| formula | symmetry | case | functional | remark | result |
|---|---|---|---|---|---|
| rhombohedral ZnInGaO4 | R3m | Zr_Ga, ordered structure, +1 charge state | DFT-PBEsol | its small supercell probably lowers the symmetry | Zr–O distance to the 3 nearest O neighbors 1.99 angstrom; Zr–O stretching force constant for the 3 nearest O neighbors 14.2 eV/Å²; 4th shortest Zr–O interatomic distance 2.07 angstrom; Zr–O stretching force constant for the 4th nearest O atom 7.0 eV/Å²; 5th shortest Zr–O interatomic distance 2.07 angstrom; Zr–O stretching force constant for the 5th nearest O atom 7.5 eV/Å² |
| reaction Ru(EtCp)(dmpd)* → Ru(cyclo[C(CHCH3)CHCHCHCH])(dmpd)* + H* on Ru(0001) precovered with 5.0 H per nm² | - | 1.59 nm² cell, dmpd: 2,4-dimethylpentadienyl | RPBE//rev-vdW-DF2 | the search may have missed a lower arrangement of the layer; any barrier to entering the layer is left out | transition-state energy relative to the gas-phase reactant 1.29 eV |
| cubic MgO | Fm-3m | V_O-Na_Mg, global-minimum configuration found for each charge state | DFT (r2SCAN) | not checked against measurements | relaxation volume of the defect with charge -1, electron chemical potential at the VBM 7.4 Å3; relaxation volume ΔV_rel of the -1 charge state, Fermi energy at the conduction band edge -2.4 Å3; (dE_f/dε_∥)_min over orientations, (001) biaxial strain, tension positive, q = -1, E_F = E_VBM -131 meV/%; maximum dE_f/dε over defect orientations for biaxial tensile strain in the (001) plane, q = -1, E_F at the VBM -94 meV/%; rate of change of the formation energy with uniaxial-stress tensile strain along [110], q = -1, Fermi energy at the valence band edge, lowest value over orientations -62 meV/%; strain coefficient of the formation energy (tension positive) for uniaxial loading along [110] with free lateral relaxation, most positive over orientations, charge -1, Fermi level at E_V -45 meV/% |
| non-crystalline Al2O3 with 7.2 surface OH groups per square nanometer | - | reaction O-H* + B2H6 → O-B2H5* + H2, 1.11 nm² slab cell, gas phase at 10 Pa | transition-state theory on ωB97M-V//r2SCAN+rVV10 | not checked against measurements; one patch of a glass that a learned potential made; other bonds change too; the slab has a lower form | Arrhenius desorption energy E_des of the gaseous product, T = 250 °C 0.04 eV; base-10 logarithm of the product desorption rate constant in s⁻¹ at 250 °C 12.7 |
| atomic H adsorbed on α-cristobalite SiO2(101) with 4.9 single silanols per nm² | - | coverage of 0.61 nm⁻² | RPBE-D3//r2SCAN+rVV10 | the same calculation in r2SCAN+rVV10 missed its lab check | adsorbate binding energy E_b (more negative = stronger binding) -0.04 eV; adsorption energy referenced to half a gas-phase H2 molecule 2.24 eV |
| isolated Mg⁰–Zr⁰ atom pair | - | collision treated classically, repulsive wall only, lowest state found, as a function of relative translational energy | scalar-relativistic MP2 | not checked against measurements; less sure, as one determinant describes the pair poorly | transport cross-section σ_tr at E = 100 eV 3.73 Å²; transport cross-section σ_tr at E = 300 eV 2.04 Å²; transport cross-section σ_tr at E = 1000 eV 0.992 Å²; transport cross-section σ_tr at E = 3000 eV 0.462 Å² |
| Hf-doped CaTiO3 perovskite (6 Hf replacing Ti per 8 f.u.) | - | one special quasirandom structure, stress-free geometry, space group P1, pseudocubic a ≤ b ≤ c, mechanically clamped single domain at 0 K | DFT-PBEsol | the same calculation in r2SCAN+rVV10 missed its lab check; the cell is polar, so this may be a frozen ferroelectric's response; r2SCAN+rVV10 overestimates undoped CaTiO3's permittivity | lowest principal static dielectric constant 25.8; median eigenvalue of the static permittivity tensor ε_s 37.0; largest principal zero-frequency dielectric constant 58.4 |
| anion-substituted WZ ZnO ([Se] = 8.33% of anions) | - | Zn48O44Se4 cell at its equilibrium lattice parameters | DFT-PBEsol | not checked against measurements | kt2 (electromechanical coupling) 6.3 % |
| gaseous Ag(allyl) | - | name: (allyl)silver | ωB97M-V//ωB97X-D3(BJ) | not checked against measurements | vertical ionisation energy (VIE) 7.42 eV; IE_ad 6.96 eV; VEA 0.61 eV; adiabatic electron affinity E_ea 0.73 eV; E(neutral) − E(anion) at the anion's equilibrium geometry 0.75 eV |
| the reaction CCHCH2O* + O* → CCHCHO* + OH* on Co(0001) | - | - | RPBE//rev-vdW-DF2 | not checked against measurements | ΔE_rxn (species adsorbed separately) -0.08 eV |
| rutile TiO2 | - | (111) film at +0.5% biaxial strain, space group C2, the ideal rutile cell's axes a ≤ b, single domain at 0 K and fixed strain | DFT-PBEsol | the same calculation in r2SCAN+rVV10 missed its lab check; its symmetry isn't settled; undoped rutile TiO2 comes out much too soft | isotropic average of the static dielectric tensor 435; out-of-plane ε(0) 476; a-axis static dielectric constant 246; static ε_r along b 246; static dielectric tensor component ε_cc 810 |
| L12 Mg3In | Pm-3m | - | hybrid DFT (HSE06) | not checked against measurements | areal ballistic conductance for transport normal to the (001) plane 0.792 ×10¹⁵ S/m²; areal ballistic conductance for transport normal to the (110) plane 0.810 ×10¹⁵ S/m²; areal ballistic conductance for transport normal to the (111) plane 0.801 ×10¹⁵ S/m²; orientation-averaged ballistic conductance per unit area 0.804 ×10¹⁵ S/m² |
| orthorhombic TiSi2 | Fddd | structure type C54, axis convention c > a > b, tensile axis [100], other σ_ij = 0 | DFT (r2SCAN) | this method missed its lab check | ideal tensile strength σ_ideal at the first Cauchy stress maximum 20.8 GPa; ideal strength to Young's modulus ratio 0.064 |
| hydrogen interstitial (H_i) in amorphous Ga-Zn oxide with Ga:Zn = 1:1 | - | structure 4, 162 atoms per cell | HSE06 + transition-state theory with r2SCAN prefactors | a learned potential made the glass; the activation energy is too high, to judge by measurements | common logarithm of the defect's effective diffusion coefficient in cm² s⁻¹, 100 °C, E_F = E_C, trapping at charge -1 included -17.6; common logarithm of the defect's effective diffusion coefficient in cm² s⁻¹, 200 °C, E_F = E_C, trapping at charge -1 included -14.2; common logarithm of the defect's effective diffusion coefficient in cm² s⁻¹, 300 °C, E_F = E_C, trapping at charge -1 included -12.0; common logarithm of the defect's effective diffusion coefficient in cm² s⁻¹, 400 °C, E_F = E_C, trapping at charge -1 included -10.5 |
| gas-phase dissociative ionization e⁻ + AlMe2(OH) → AlMe(OH) + CH3⁺ + 2 e⁻ | - | - | ωB97M-V//ωB97X-D3(BJ) | not checked against measurements | thermochemical reaction threshold ΔE(0 K) 13.35 eV |
| slab model of the orthorhombic Pbcn Hf0.5Zr0.5O2 (010) surface (free-standing, 2 cation layers) | - | bare slab with cations ordered in alternating Hf and Zr planes, Miller indices for a 4.9 × 5.7 × 5.2 Å cell | r2SCAN on r2SCAN+rVV10 geometries | not checked against measurements; it may have no barrier to the lower form; only metastable | surface energy σ (mean of both faces) 2.5 J/m2; energy above the bulk monoclinic (P21/c) polymorph 2132.9 meV per cation; vacuum-level difference ΔE_vac between the two sides (absolute value) 0.28 eV |